DFT results

compound	symmetry	case	functional	work function [eV]	experimental value
YPdCu(0 1 2)	Pmma, No. 51	-	r2SCAN meta-GGA	3.3	-
ZrNb5C4(1 1 -1)	C2/m, No. 12	-	r2SCAN meta-GGA	3.4	-
gray antimony (Sb)	-	(11-20) surface	r2SCAN+D4	4.6	Sb (R-3m): work function 4.7 eV
Li2AuSn(2 1 0)	F-43m, No. 216	-	r2SCAN meta-GGA	3.8	-
Ba2Pd5Sn3(2 1 1)	Ibam, No. 72	-	r2SCAN meta-GGA	3.4	-
famatinite Cu3SbS4(1 0 2)	-	-	r2SCAN+rVV10	5.4	-
NbWB	Cmcm	(101) surface	r2SCAN meta-GGA	4.7	-
Hf2CuAs(0 1 2)	P21/m, No. 11	-	r2SCAN+rVV10	4.0	-